Simulation summary

## WC-type NbN
r2SCAN meta-GGA results
magnetic moment per atom: 0.00 μB per atom

## hexagonal NbCrGe in P$\bar{6}$2m, no. 189
r2SCAN meta-GGA results
atomic volume: 15.5 Å³ per atom

## Cs3PrSb2O6 in P-3m1
r2SCAN+rVV10 results
heat of formation: -2.15 eV/atom

## hexagonal Sc$_2$AsSe in P6$_3$/mmc, no. 194
r2SCAN+rVV10 results
compression modulus: 92 GPa

## rhombohedral B$_6$P in R$\bar{3}$m, no. 166
r2SCAN meta-GGA results
crystallographic density D$_x$: 2.61 g/cm^3
ΔE vs. competing phases: -187 meV/atom
cohesive energy per atom: 6.12 eV/atom
experiment: density 2.597 g/cm³ (boron carbide type, 300 K, X-ray)

## trigonal Ba$_6$N$_3$H$_2$Br in P$\bar{3}$m1, no. 164
r2SCAN meta-GGA results
G: 20 GPa
Young's modulus E: 50 GPa

## cubic ordered Sn$_{0.125}$Ge$_{0.875}$Te in Fm$\bar{3}$m, no. 225
r2SCAN+rVV10 results
compression modulus: 54 GPa

## Ba3Sb2O8 in R-3m
AFQMC on cohesion (against r2SCAN) results
cohesive energy correction ΔE$_{coh}$ from AFQMC: -0.03 eV/atom

## orthorhombic YReFe$_{11}$ in Imm2, no. 44, (101) surface plane
r2SCAN meta-GGA results
specific surface energy: 2.21 J/m^2

## ZnSn(BO3)2 in R-3, (01-12) surface
r2SCAN meta-GGA results
specific surface energy: 1.01 J/m^2

## monoclinic Li$_2$AgF$_4$ in C2/c, no. 15, (001) surface plane
r2SCAN meta-GGA results
ionization potential (IP): 7.36 eV

## TlLaSe2 in R-3m, (0001) surface
r2SCAN+rVV10 results
remark: may be polar
specific surface energy: 0.80 J/m^2